Calculated properties

HSE06 hybrid DFT predicts that the (31-2) face of Ag2PbO2 (silver plumbite) (space group #15) (terminated by half a plane of Ag, with O beneath, from the bulk band edges) has an electron affinity of 3.35 eV. r2SCAN meta-GGA predicts that the (100) face of gamma-lithium orthophosphate (Li2O2-terminated, with PO beneath, from the bulk band edges) has an electron affinity of -0.15 eV. HSE06 hybrid DFT gives the (101) surface of Cu2GaAlTe4 (space group I-42m) (ending in Ga over Te, from the bulk band edges) an electron affinity of 4.11 eV. HSE06 hybrid DFT gives the (001) face of Ca2MgMoO6 (space group #14) (Ca2O2-terminated, with 2 O beneath, from the bulk band edges) an electron affinity of 2.12 eV. HSE06 hybrid DFT gives the (110) face of ordered Hg0.5Zn0.5Se (space group #33) (Se-terminated, with Zn beneath, from the bulk band edges) an electron affinity of 4.89 eV. HSE06 hybrid DFT predicts that the (310) face of CaC2 (calcium dicarbide) (space group #139) (terminated by half a plane of CaC2, with CaC2 beneath, from the bulk band edges) has an electron affinity of 3.40 eV. HSE06 hybrid DFT gives the (001) face of Cs3La(N3)6 (space group #2) (N-terminated, with N and CsN beneath, from the bulk band edges) an electron affinity of 0.70 eV. r2SCAN meta-GGA gives the (001) surface of La2MoN4 (space group P21/c) (ending in LaN over N, from the bulk band edges) an electron affinity of 1.35 eV. r2SCAN meta-GGA gives the (10-11) face of BaGe4O9 (barium tetragermanate) (space group #150) (terminated by half a plane of O, with Ge2O3 beneath, from the bulk band edges) an electron affinity of 3.76 eV. r2SCAN+rVV10 predicts that the (110) face of MgHg2S3 (space group #44) (terminated by half a plane of Mg, with S beneath, from the bulk band edges) has an electron affinity of 5.38 eV. HSE06 hybrid DFT predicts that the (332) surface of Ba3P2 (space group Ia-3) (ending in Ba over Ba, half a plane of P, Ba2P2, Ba3P2 (out of Ba5P2) and Ba, from the bulk band edges) has an electron affinity of 1.28 eV. HSE06 hybrid DFT predicts that the (110) face of Pb6CdTeO10 (space group #20) (Pb-terminated, with half a plane of Pb2O2 and O beneath, from the bulk band edges) has an electron affinity of 2.48 eV. r2SCAN meta-GGA predicts that the (100) surface of Tl2Cu(SeO4)2·6H2O (space group P21/c) (ending in 2 O over Tl, from the bulk band edges) has an electron affinity of 4.60 eV. HSE06 hybrid DFT gives the (40-1) face of AlTaO4 (aluminum orthotantalate) (space group #12) (terminated by 2 O, with Ta beneath, from the bulk band edges) an electron affinity of 2.73 eV. HSE06 hybrid DFT gives the (100) face of BaCaZnP2 (space group #36) (BaCaZnP2-terminated, with BaCaZnP2 beneath, from the bulk band edges) an electron affinity of 2.62 eV. HSE06 hybrid DFT gives the (130) face of In2Te3 (indium sesquitelluride) (space group #44) (In-terminated, with Te beneath, from the bulk band edges) an electron affinity of 4.77 eV. r2SCAN+rVV10 predicts that the (110) face of Ag2HgGeTeS3 (space group #8) (terminated by half a plane of Hg, with S beneath, from the bulk band edges) has an electron affinity of 5.07 eV. r2SCAN+rVV10 predicts that the (110) face of K2PtBr4 (potassium bromoplatinite) (space group #123) (terminated by half a plane of K, with Br beneath, from the bulk band edges) has an electron affinity of 2.95 eV. r2SCAN+rVV10 predicts that the (31-42) face of Ho7PtI12 (space group #148) (Ho-terminated, with Ho5PtI12 beneath, from the bulk band edges) (remark: 4f levels left out) has an electron affinity of 3.20 eV. HSE06 hybrid DFT gives the (01-15) surface of delafossite CuInO2 (space group R-3m) (ending in half a plane of Cu over InO2, from the bulk band edges) an electron affinity of 3.71 eV. r2SCAN+rVV10 gives the (010) face of Sr2GeSe2S2 (space group #40) (S-terminated, with 2 Se, Ge, Sr, S and 2 Sr beneath, from the bulk band edges) an electron affinity of 5.47 eV. r2SCAN+rVV10 gives the (101) face of ordered MgTe0.5S0.5 (space group #122) (terminated by half a plane of Te, with Mg beneath, from the bulk band edges) an electron affinity of 3.32 eV. r2SCAN+U+rVV10 predicts that the (20-1) surface of CoC2O4·2H2O (space group C2/c) (ending in 2 H over O, from the bulk band edges) has an electron affinity of 2.57 eV. r2SCAN meta-GGA gives the (110) face of CdBeS2 (space group #122) (S-terminated, with CdBe beneath, from the bulk band edges) an electron affinity of 3.42 eV. HSE06 hybrid DFT predicts that the (010) face of Bi6Cr2O15 (space group #37) (O-terminated, with Bi beneath, from the bulk band edges) has an electron affinity of 3.65 eV. r2SCAN meta-GGA predicts that the (110) face of Cu2ZnSiS4 (CZSiS) (space group #31) (ZnS-terminated, with CuS beneath, from the bulk band edges) has an electron affinity of 3.20 eV. r2SCAN+rVV10 predicts that the (010) face of Cd3Zn2TeSe4 (space group #44) (CdTe-terminated, with CdSe beneath, from the bulk band edges) has an electron affinity of 4.43 eV. r2SCAN+rVV10 predicts that the (01-1) face of C18H10CuN4O4 (space group #2) (terminated by H (out of CuCONH), with CH, CH (out of C2H), C (out of C2H), N, C, CuCON (out of CuCONH) and C beneath, from the bulk band edges) has an electron affinity of 3.89 eV. HSE06 hybrid DFT predicts that the (10-11) surface of Rb4CaBr6 (space group R-3c) (ending in Br over half a plane of Rb and Rb, from the bulk band edges) has an electron affinity of 1.01 eV. r2SCAN meta-GGA gives the (010) surface of orthorhombic SrPbO3 (space group Pnma) (ending in SrO over O, from the bulk band edges) an electron affinity of 3.57 eV. HSE06 hybrid DFT gives the (110) face of CaFeOSe (space group #36) (O-terminated, with Fe beneath, from the bulk band edges) an electron affinity of 2.65 eV. HSE06 hybrid DFT predicts that the (013) face of La3CuO2S3 (space group #62) (O-terminated, with CuO beneath, from the bulk band edges) has an electron affinity of 2.38 eV.